Computed values

## tetragonal Cs2PbGe (space group I41/a)
HSE06 results
calculated band gap: 1.18 eV

## rhombohedral Sb2TeS2 (space group R-3m)
HSE06 results
calculated band gap: 1.19 eV

## tetragonal Hg3CdS4 (space group I-42m)
HSE06 results
calculated band gap: 0.82 eV

## trigonal Cd2TaNbO6 (space group P3)
HSE06 results
calculated band gap: 2.94 eV

## trigonal BaMg2P2 (space group P-3m1)
HSE06 results
calculated band gap: 1.79 eV

## α-Zn2SiO4
HSE06 results
calculated band gap: 4.83 eV
measured: band gap = 5.4 eV (willemite)

## B3O2F5 (space group P21/c)
HSE06 results
calculated band gap: 10.72 eV

## NbCoGe (space group F-43m)
HSE06 results
calculated band gap: 1.65 eV

## ZnGeSe3 (space group I-42d)
HSE06 results
calculated band gap: 1.81 eV

## Bi6TeO12 (space group P-1)
r²SCAN results
calculated band gap: 2.95 eV

## γ-LaB3O6
DD-r²SCANH with spin-orbit coupling results
calculated band gap: 8.80 eV

## chalcopyrite CuFeSe2
r²SCAN results
calculated band gap: 0.44 eV